Calculated properties

| Crystal | Space group | Case | Functional | Remark | Result |
|---|---|---|---|---|---|
| NiSi | Pnma, No. 62 | one He atom captured by the Si monovacancy, He neighbors: 6 Ni + 4 Si, incl. vacancy formation energy, μ(He) from He(g), μ(Si) from elemental Si | r2SCAN | not checked against measurements | E_sol (no ZPE) 3.15 eV; heat of solution with zero-point correction 3.22 eV |
| a-HfO2 (6.7 OH/nm²) | - | MoO2Cl2 adsorbed on a full inhibitor layer of trimethoxy(propyl)silane (bound by Si(nPr)(OMe)3 + H* → SiC5H13O2* + CH4O; 2.5 per nm²), less one molecule per cell,, A = 1.19 nm² per cell | transition-state theory on optB88-vdW//r2SCAN+rVV10 | not checked against measurements; one patch of a glass that a learned potential made; with estimated vibrations | Arrhenius E_des for intact molecular desorption at 400 °C 1.56 eV; lg(k_des/s⁻¹), molecular desorption, T = 250 °C 2.1; lg(k_des/s⁻¹), molecular desorption, T = 400 °C 5.5; lg(k_des/s⁻¹), molecular desorption, T = 550 °C 7.6 |
| zinc-blende ZnSe | F-43m | Al on Zn's site, in the growth that favours it most, with chemical potentials relative to the elements of -0.07 eV for Al and 0 eV for Zn | r2SCAN with HSE06 band edges | not checked against measurements | formation energy (charge +1, Fermi level at VBM) -1.53 eV; defect formation energy at mid-gap -0.32 eV |
| pristine monoclinic ZrO2(-111) | - | reacted NF3 (split into NO (with O from the slab, with no bond to the surface) and 3 × F (on Zr)), θ = 0.75 nm⁻² | r2SCAN on r2SCAN+rVV10 geometries | other products may be lower | vacuum-level shift upon adsorption (vs. the adsorbate-free surface) -0.47 eV |